DFT results

We ran r2SCAN+rVV10 on one Au atom on free-standing monolayer 1H-MoS2 with a vacancy of one Mo and three of its S neighbours (cut from the upper face) (where it lands from below) and found that its electrons lost by Au according to Bader charge analysis is -0.09 e, its Hirshfeld-partitioned spin magnetization on Au is 0.02 Bohr magnetons, its total spin magnetic moment is 1 Bohr magnetons, its nearest-neighbor Au–S distance is 2.55 Å and its nearest-neighbor Au–Mo distance is 2.70 Å.
We ran r2SCAN+rVV10 on Au single atom on suspended monolayer h-BN containing a four-atom vacancy cluster (N + 3 nearest neighbours) (as adsorbed) and found that its electrons lost by Au according to Bader charge analysis is 0.88 e, its Hirshfeld-partitioned spin magnetization on Au is 0.01 Bohr magnetons, its total spin magnetic moment is 1 Bohr magnetons and its nearest-neighbor Au–N distance is 1.94 Å.
We ran r2SCAN+rVV10 on one Au atom on free-standing pristine graphene (where it lands) and found that its electrons lost by Au according to Bader charge analysis is -0.07 e, its Hirshfeld-partitioned spin magnetization on Au is 0.78 Bohr magnetons, its total spin magnetic moment is 1 Bohr magnetons and its nearest-neighbor Au–C distance is 2.36 Å.
We ran r2SCAN on Au on Cu's site at the intrinsic stacking fault on (111) in Cu (Fm-3m) and found that its Q<sub>Bader</sub>(Au), site nearest the fault plane is -0.58 e, its d<sub>min</sub>(Au–X) at the site nearest the fault plane, X = any neighboring atom is 2.588 Å, its Bader charge on Au in the bulk-like region far from the fault is -0.58 e, its nearest-neighbor distance of Au far from the fault is 2.588 Å and its relaxation volume far from the fault is 7.1 Å³.
We ran r2SCAN on an Au interstitial defect in WSi<sub>2</sub> (I4/mmm, tetragonal) and found that its QTAIM atomic charge q(Au) is -2.64 e, its μ(Au) is 0.0 Bohr magnetons, its defect relaxation volume is 28.9 Å³, its shortest Au-Si interatomic distance is 2.23 Å and its shortest Au-W interatomic distance is 2.67 Å.
We ran r2SCAN on substitutional Au on the W site in amorphous W<sub>4</sub>N (arithmetic mean over sites) (remark: a learned potential made the glass) and found that its electrons lost by Au according to Bader charge analysis is -1.03 e, its Bader atomic volume of Au is 19.2 Å³, its magnetic moment per Au atom is 0.0 Bohr magnetons and its shortest interatomic distance from Au is 2.56 Å.